{"formula": "polar orthorhombic hafnium oxide", "sg": "Pca2₁, No. 29", "case": "pair made of scandium replacing hafnium and aluminum replacing hafnium, charge -1, spin 1/2, about C1 symmetry, nucleus: O with 1 Al at 1.91 Å, 1 Hf at 2.29 Å and 1 Sc at 2.57 Å, with the most spin", "xc": "HSE06", "remark": "this charge is never the stable one; the electron may be partly the host's own", "a_iso(¹⁷O) [MHz]": -48.7, "A_dip(¹⁷O) (A∥ = A_iso + 2A_dip) [MHz]": -117, "¹⁷O nuclear quadrupole coupling e²Qq/h [MHz]": -12.6, "electric field gradient asymmetry parameter": 0.42, "local spin population from Voronoi analysis [electrons]": 0.767, "Ns↑ − Ns↓ in the atom's PAW sphere [electrons]": 0.012}
{"formula": "monoclinic zirconia", "sg": "P2₁/c, No. 14", "case": "tantalum replacing zirconium, charge 0, spin 1/2, about C1 symmetry, nucleus: O with 1 Ta at 2.12 Å and 3 Zr at 2.16 to 2.27 Å, 2.12 Å from the atom with the most spin", "xc": "DD-PBE0 on HSE06 geometries", "a_iso(¹⁷O) [MHz]": 1.35, "A_dip(¹⁷O) (A∥ = A_iso + 2A_dip) [MHz]": -3.03, "local spin population from Voronoi analysis [electrons]": 0.032}